| Formula | Case | Functional | Remark | Result |
|---|---|---|---|---|
| monoclinic (P21/c) HfO2 with Sn on 6.25% of the cation sites | clamped to the polar phase's (111) plane at -2% biaxial strain, in its own lowest orientation, one quasi-random Hf30Sn2O64 cell | r2SCAN | not checked against measurements; the monoclinic phase is strongly distorted | computed band gap (counting any defect levels) 4.72 eV |
| α-quartz silica | Ge–F defect pair (Ge_Si–F_i), 0 charge state, S = 1/2, symmetry close to C1 | HSE06 | HSE06, which gave the structure, may spread the hole too far | total fluorine spin population 0.23 electrons; total germanium spin population -0.01 electrons; total oxygen spin population 0.79 electrons; total silicon spin population -0.01 electrons |
| clean Ru(0001) | reaction Ru(chd)(CO)3 → C9H7O3Ru* + H* (by C-H scission; Ru(chd)(CO)3 = tricarbonyl(1,3-cyclohexadiene)ruthenium) at a full inhibitor layer of acetic acid (bound by AcOH → C2H3O2* + ½ H2; 7.6 per nm²), surface cell area 1.57 nm², p = 10 Pa | transition-state theory on r²SCAN+rVV10 | not checked against measurements; a surface atom is drawn up, over an unknown barrier; from a constrained structure, not a true saddle; the inhibitors move aside, over an unknown barrier; with estimated vibrations | log10 of the attempt frequency for reaction from the adsorbed state in s⁻¹ at 250 °C 10.2; common logarithm of the forward reaction rate coefficient (per second, from the adsorbed state) at 250 °C -45.1 |
| W at the Σ13 (510)[001] STGB in bcc Mo | solute coverage of one atom per 0.76 nm² | PBEsol | only its sign in r2SCAN was checked against measurements | change in Griffith work of interfacial separation per solute atom (Rice-Wang, negative if embrittling), solute at the energetically preferred site on either fracture surface -0.03 eV |
| clean W(110) | Mo atom (in Cl3Mo; bonded to 3 Cl, and to 4 W of the surface) of the adsorbed product of the step MoCl4* → MoCl3* + Cl* (earlier: MoCl5 dissociates at its bond to Cl), 0.88 nm⁻² coverage | r²SCAN on r²SCAN+rVV10 geometries | the product may have lower forms | ground-state q_Bader(Mo) 0.55 e; Mo Bader charge (core-hole state, incl. hole charge) 0.20 e; Bader electron gain ΔN of the adsorbate in response to core ionization (overestimates the transferred charge) 1.28 |
| amorphous ternary oxide containing indium and zinc in a mole ratio of 1 to 3 | O atom (bonded to 2 In and 2 Zn; 2.82 Å from the defect) at an O vacancy holding one H (charge +1; as H on metal; the missing O was bonded to 1 In and 3 Zn; nearest metals Zn at 1.9 Å, Zn at 1.9 Å, Zn at 2.5 Å, In at 2.7 Å and In at 3.3 Å) | r2SCAN | such values missed their lab check; a learned potential made the glass; the structure isn't a minimum in HSE06 | NQCC C_Q for ¹⁷O 3.29 MHz; η_Q 0.71 |
| In-Ga-Zn oxide (amorphous, 4:2:3 metal atomic ratio) | O atom (bonded to 1 In, 1 Ga and 1 Zn; 1.77 Å from the defect) at interstitial H (charge +1; as a hydroxyl; nearest metals Ga at 2.3 Å, Zn at 2.4 Å, Ga at 2.8 Å, In at 3.1 Å and Zn at 3.2 Å) | r2SCAN | not checked against measurements; a learned potential made the glass; without the cell's charged background, about 0.2 eV higher per unit of positive charge; with the core hole its sign may differ | initial-state O 1s core-level binding energy shift relative to the O average in the defect-free film 0.03 eV; O 1s binding energy shift without final-state effects, relative to the same atom in the absence of the defect 0.27 eV |
| low-density non-crystalline InGaZnO4 (mass density 5.53 g/cm³) | O atom (bonded to 1 In, 2 Ga and 1 Zn at 1.87 to 2.36 Å), quenched sample no. 8, free of defects | HSE06 on r²SCAN geometries | such values missed their lab check; a learned potential made the glass | NQCC C_Q for ¹⁷O -1.29 MHz |